Calculated properties

When LiSr2CuAs2 [P-6m2, No. 187] is calculated with HSE06 (remark: doubtful: it includes the strain energy of another functional's geometry), the formation enthalpy is -1.05 eV/atom.
When C3BrN [P21/m, No. 11] is calculated with LDA (remark: doubtful: it relaxed to a cell whose proportions differ from the given one's by over 8%), the formation enthalpy is 0.76 eV/atom.
When Ra2ZnF6 [P-3m1, No. 164] is calculated with mBEEF, the formation enthalpy is -3.56 eV/atom.
When Ta3TiC2 [Pm, No. 6] is calculated with LDA (remark: doubtful: it includes the strain energy of another functional's geometry), the formation enthalpy is -0.62 eV/atom.
We ran WC on Zr3IrRhNiAl3 [P-6, No. 174] and found that its formation enthalpy is -0.83 eV/atom.
When Co4Hf3V [Im-3m, No. 229] is calculated with r²SCAN-L, the formation enthalpy is -0.36 eV/atom.
When ZrIrCuIn [F-43m, No. 216] is calculated with HSE06, the formation enthalpy is -0.54 eV/atom.
We ran HSE06 on NaCuGaBO4 [I-4, No. 82] and found that its formation enthalpy is -1.77 eV/atom.
We ran r²SCAN on K2PdH2 [I4/mmm, No. 139] and found that its formation enthalpy is -0.31 eV/atom.
When TiCoCuSn [F-43m, No. 216] is calculated with vdW-DF2, the formation enthalpy is -0.08 eV/atom.
When ZrNi6Si4 [P-6m2, No. 187] is calculated with LDA, the formation enthalpy is -0.77 eV/atom.
When TaRhNi [P63/mmc, No. 194] is calculated with PET-OMat-S (machine-learned potential), the formation enthalpy is -0.41 eV/atom.
We ran PBEsol on Rb2SrOsO6 [Fm-3m, No. 225] and found that its formation enthalpy is -1.76 eV/atom.
When ordered InP0.6As0.4 [C2, No. 5] is calculated with r²SCAN, the formation enthalpy is -0.38 eV/atom.
When HfV2Si6 [C222] is calculated with HSE06, the formation enthalpy is -0.47 eV/atom.
We ran MS-PBEl on CdIr2Ge2 [I4/mmm, No. 139] (remark: doubtful: it includes the strain energy of another functional's geometry) and found that its formation enthalpy is -0.09 eV/atom.
We ran MACE-MPA-0 (machine-learned potential) on HfGeO4 [I41/amd, No. 141] and found that its formation enthalpy is -2.76 eV/atom.
We ran AM05 on Mn3Pb [Pm-3m] (remark: not the ground state; doubtful: it includes the strain energy of another functional's geometry) and found that its formation enthalpy is 0.75 eV/atom.
When HfZrTiTeO5 [P1] is calculated with rVV10, the formation enthalpy is -2.83 eV/atom.
When CaCu2SiO4 [I-42m, No. 121] is calculated with HSE06 (remark: doubtful: it relaxed to a cell whose proportions differ from the given one's by over 8%), the formation enthalpy is -1.98 eV/atom.
When Cs3Au3P2 [R-3m] is calculated with PET-OMat-S (machine-learned potential), the formation enthalpy is -0.55 eV/atom.
We ran PBEsol on Ba2LiCu [P4/mmm, No. 123] and found that its formation enthalpy is 0.06 eV/atom.
We ran r²SCAN+rVV10 on YSc3Ag4 [P4/mmm, No. 123] (remark: doubtful: it includes the strain energy of another functional's geometry) and found that its formation enthalpy is -0.29 eV/atom.
When ZnPbAs2 [R3m, No. 160] is calculated with PET-OMat-S (machine-learned potential), the formation enthalpy is -0.01 eV/atom.
When PbZn4SeTe4 [I4/mmm, No. 139] is calculated with rev-vdW-DF2, the formation enthalpy is -0.31 eV/atom.
When TiRu6Rh [Fm-3m, No. 225] is calculated with LDA (remark: doubtful: it includes the strain energy of another functional's geometry), the formation enthalpy is -0.08 eV/atom.
When Sr2Y2AgAuSe6 [Amm2] is calculated with r²SCAN+SOC (remark: doubtful: it includes the strain energy of another functional's geometry), the formation enthalpy is -1.72 eV/atom.
When LiZnBiF6 [P3, No. 143] is calculated with r²SCAN, the formation enthalpy is -2.66 eV/atom.
We ran r²SCAN+SOC on Zn3CdIn2P2N8 [P1, No. 1] and found that its formation enthalpy is -0.38 eV/atom.
We ran r²SCAN on PbCd3S4 [Cm, No. 8] and found that its formation enthalpy is -0.72 eV/atom.
When Cu3Al (phase not stated) is measured, the formation enthalpy is -16.8 kcal/mol (298 K). We ran rSCAN on Cu3Al [I4/mmm, No. 139] (remark: doubtful: it includes the strain energy of another functional's geometry) and found that its formation enthalpy is -0.19 eV/atom.
When Sc2HfInC [P4/mmm, No. 123] is calculated with LDA, the formation enthalpy is -0.70 eV/atom.